First-principles data

| formula | symmetry | system | method | remark | WF [eV] |
|---|---|---|---|---|---|
| BaAuNiSn2 | - | (100)-cut slab, ca. 9 Å thick, in the ordered crystal's own setting, outermost Sn sites occupied by Si | HSE12s | - | 3.76 |
| YRh2B2C (100) surface | #139 | 7.5 Å slab | GGA-PBEsol | - | 4.48 |
| Y3Ir2NiAl3 (10-10) surface | #189 | 6.0 Å slab | r²SCAN | - | 3.14 |
| Hf2NbAl (010) surface | #63 | 14.8 Å slab | GGA-PBEsol | - | 3.88 |
| Nb5Mo4 (110) surface | #139 | 20.4 Å slab | GGA-PBEsol | - | 4.56 |
| LaPdAuIn (11-20) surface | #160 | 7.1 Å slab | HSE | - | 3.12 |
| Nb5Te4 (110) surface | #87 | 21.8 Å slab | r2SCAN+SOC | - | 3.86 |
| Ti3Se (010) surface | #63 | 14.1 Å slab | mBEEF | - | 3.77 |
| Sc3Zr (110) surface | #123 | 6.8 Å slab | r2SCAN+SOC | - | 3.05 |
| Au3Sb2 | - | (0001)-cut slab, approximately 8 Å thick, with Pt on the outermost Au sites | r²SCAN | - | 4.61 |
| MnCo3 (0001) surface | #166 | 9.9 Å slab | r²SCAN | doubtful | 5.08 |
| AlSnO3 (11-20) surface | #162 | 7.5 Å slab | vdW-DF3-opt2 | doubtful: a missing or small moment may come from starting with too little spin, or none | 4.15 |